We ran r²SCAN on hexagonal scandium ruthenium gallium silicide Sc<sub>3</sub>RuGa<sub>3</sub>Si<sub>2</sub> (space group P-62m) and found that its modulus of rigidity is 74.2 GPa, its modulus of elasticity is 183 GPa, its Poisson ratio is 0.24, its ρ<sub>calc</sub> is 5.48 g/cm^3, its inverse volume compressibility is 115 GPa and its Ranganathan–Ostoja-Starzewski anisotropy index is 0.20.
We ran HSE on monoclinic sodium manganese chloride Na<sub>3</sub>Mn<sub>2</sub>Cl<sub>8</sub> (space group C2/m) and found that its theoretical energy gap for one spin direction is 5.23 eV.
We ran r²SCAN on monoclinic Mn-Ni-Zn compound Mn<sub>2</sub>Ni<sub>5</sub>Zn<sub>2</sub> (space group C2/m) and found that its magnetic moment per atom is 0.0 Bohr magnetons per atom.
We ran r²SCAN on cubic Ba-Ag-Sn compound Ba<sub>2</sub>AgSn (space group Fm-3m) and found that its average QTAIM charge of Ba is 1.19 e, its average QTAIM charge of Ag is -0.80 e and its average QTAIM charge of Sn is -1.58 e.